First-principles data

fcc lanthanum metal (Fm-3m) was studied in r²SCAN+D3(BJ), where its density of states N(E) averaged over approximately EF ± 0.2 eV equals 1.648 states/eV per atom and its average band velocity magnitude at EF equals 4.871 10⁵ m/s.
The (1 0 0) facet of W2Mo3 (C2/m) (thickness t = 6.4 Å) was studied in DFT-PBEsol, where its density of states N(E) averaged over approximately EF ± 0.2 eV equals 1.043 states/eV per atom.